Calculated properties

With rev-vdW-DF2, we obtain for Al(acac)I adsorbed on Al/Cu-terminated θ-CuAl2(101) (acac: acetylacetonate) a d(Al_ads–Cu_surf), shortest of 2.37 Å, a shortest Al_ads–Al_surf distance of 2.94 Å, a d(O_ads–Al_surf), shortest of 1.93 Å, a d(C_ads–Al_surf), shortest of 2.11 Å, a r_max(C–C), adsorbate-internal bonds of 1.52 Å and a length of the longest Al-O bond within the adsorbed species of 1.85 Å.